{"compound": "Sc4PdNi2Cu", "space_group": "#166", "system": "+1% (10-10) biaxial strain, out-of-plane dimension fixed", "method": "HSE06", "density of states within about 0.2 eV of the Fermi level [states/eV per atom]": 0.483, "energy relative to the unstrained cell [meV/atom]": 2.561, "mean in-plane stress, positive in tension [GPa]": 2.346}
{"compound": "Ti3N4", "space_group": "#166", "method": "BEEF-vdW", "volume [Å³ per atom]": 10.1}
{"compound": "Hf3SeS5", "space_group": "#146", "method": "rev-vdW-DF2", "hole mass (harmonic mean over directions) [m_e]": 0.729}
{"compound": "ordered Sn2Se1.5S1.5", "space_group": "#10", "method": "r2SCAN-L", "remark": "doubtful: it includes the strain energy of another functional's geometry", "energy of mixing from Sn2Se3 and Sn2S3 in the R-3m structure [meV/atom]": 8.025}
{"compound": "Cu2ZnCl4", "space_group": "#111", "method": "LDA", "elastic constant C33 [GPa]": 43.82, "elastic constant C44 [GPa]": 18.77, "highest zone-centre vibration of the computed cell [cm⁻¹]": 299.2, "Poisson's ratio (Hill average)": 0.366, "longitudinal speed of sound in a polycrystal [km/s]": 3.566, "transverse speed of sound in a polycrystal [km/s]": 1.640}
{"compound": "Li2ThSnSe4", "space_group": "#10", "system": "(001)-plane biaxial strain: -3%", "method": "DD-r2SCANH", "theoretical band gap [eV]": 1.30}
{"compound": "chalcopyrite CuAlS2", "space_group": "I-42d", "system": "+2% uniaxial strain along [001]", "method": "HISS", "theoretical smallest direct gap [eV]": 3.775, "expt.": "unstrained CuAlS2 (I-42d): band gap 3.6 eV (direct)"}
{"compound": "LaIr2", "space_group": "#227", "method": "rMS-RPBEl", "formation energy [eV per atom]": -0.68}
{"compound": "ScZrZn2", "space_group": "P4/mmm", "method": "MS1", "density of states within about 0.2 eV of the Fermi level [states/eV per atom]": 0.840, "mean Fermi velocity [10⁵ m/s]": 2.611}
{"compound": "Pb3Sn3S2Se4", "space_group": "P-3m1", "method": "rev-vdW-DF2", "remark": "doubtful: the gap is so narrow that the bands may be crossed or inverted", "theoretical smallest direct gap [eV]": 0.044}
{"compound": "TaMo", "space_group": "Cmme", "method": "HSE06", "volume [Å³ per atom]": 16.6}
{"compound": "CaGeF6", "space_group": "#225", "method": "HSE06", "theoretical smallest direct gap [eV]": 8.790}
{"compound": "YFeB", "space_group": "#129", "method": "r2SCAN+rVV10", "magnetic moment [μB per atom]": 0.55}
{"compound": "La2AuCu", "space_group": "#6", "method": "PBEsol", "bulk modulus [GPa]": 61}
{"compound": "Zr3TaSi4Te4", "space_group": "I4mm", "method": "r2SCAN+rVV10", "remark": "doubtful", "energy of mixing from TaSiTe and ZrSiTe in the P4/nmm structure [meV/atom]": 8.107}
{"compound": "CoSiP2", "space_group": "#5", "method": "PBEsol", "volume [Å³ per atom]": 16.2}
{"compound": "RbCsMgBr2Cl2", "space_group": "I4mm", "method": "r²SCAN", "hole mass (harmonic mean over directions) [m_e]": 1.938, "highest zone-centre vibration of the computed cell [cm⁻¹]": 224.3, "energy of mixing from RbCsMgCl4 and RbCsMgBr4 in the I4mm structure [meV/atom]": -19.98}
{"compound": "V3Mo3Al2C4", "space_group": "#164", "method": "PBEsol", "volume [Å³ per atom]": 11.5}
{"compound": "HfPt3S8", "space_group": "#164", "system": "(0001)-plane biaxial strain: +1.5%", "method": "optB88-vdW", "volume [Å³ per atom]": 20.2}
{"compound": "BaCaAg2Zn2", "space_group": "P-3m1", "method": "HSE06", "bulk modulus [GPa]": 34}
{"compound": "HgZnSe2", "space_group": "Pna21", "method": "vdW-DF3-opt1", "volume [Å³ per atom]": 25.7}
{"compound": "NbVF6", "space_group": "I4/mmm", "system": "-0.5% uniaxial strain along [110]", "method": "PBEsol", "mean transverse strain [%]": 0.033}
{"compound": "K4SiGeP4", "space_group": "#23", "method": "PBEsol", "bulk modulus [GPa]": 26}
{"compound": "Ag4Al", "space_group": "#71", "system": "at the lattice parameters of Mg4Al", "method": "SevenNet-l3i5 (machine-learned potential)", "remark": "without LO-TO splitting", "highest zone-center phonon [cm⁻¹]": 92}
{"compound": "Zr2W2C3", "space_group": "#44", "system": "at the lattice parameters of Ti2W2C3", "method": "vdW-DF2", "density of states within about 0.2 eV of the Fermi level [states/eV per atom]": 0.379}
{"compound": "Co3PdMn4", "space_group": "#229", "method": "r²SCAN", "lowest optical phonon at the zone centre (negative if imaginary) [cm⁻¹]": 146.6}
{"compound": "CaZnSn", "space_group": "#186", "system": "at 0.5 gigapascals", "method": "LDA", "lowest optical phonon at the zone centre (negative if imaginary) [cm⁻¹]": 93.32}
{"compound": "Ca2PtO4", "space_group": "#65", "method": "PBEsol", "remark": "without LO-TO splitting", "highest zone-center phonon [cm⁻¹]": 537}
{"compound": "InSb3STe5", "space_group": "Pm", "method": "rVV10", "volume [Å³ per atom]": 32.2}
{"compound": "Sb2Ga2S5Se", "space_group": "C2", "method": "LDA", "electron effective mass [electron masses]": 0.45}
{"compound": "LuBiO3", "space_group": "R-3", "system": "at 6 GPa", "method": "PBEsol", "volume [Å³ per atom]": 13.8}
{"compound": "ScTi2Ga4", "space_group": "#139", "method": "PET-OMAD-S (machine-learned potential)", "volume [Å³ per atom]": 16.4}